{"compound": "In₃Ga₂P₃Sb₂", "space_group": "#160", "system": "+1% uniaxial strain parallel to [11̄00]", "method": "PET-OMat-S+D3(BJ) (machine-learned potential)", "frequency of the lowest Γ-point optical mode (negative values denote imaginary frequencies) [cm-1]": 20.07}
{"compound": "Ta₄NiIr₇", "space_group": "#12", "system": "under biaxial strain of +1% in the (001) plane", "method": "DFT-r2SCAN", "frequency of the lowest Γ-point optical mode (negative values denote imaginary frequencies) [cm-1]": 57.58}